Computed values

monoclinic Al2Ga2AsPSb2 (Pm, #6) by r2SCAN -> volume 25.3 Å³/atom
SrCaTi2O6 (I-42m) by PET-MAD-S 1.6 (machine-learned potential) -> volume 11.5 Å³/atom
pyrite-type tin(IV) oxide (001) (Pa-3, #205), 5.1 Å slab by rigid-ion Morse (force field) -> surface energy 2.15 J/m2
rhombohedral Li4Rh2ZnPb (R3m, #160), neutral zinc on the lithium site (site 4 of 4), 32-site supercell, all Δμ = 0 relative to the elemental phases by PBEsol -> defect formation energy -0.20 eV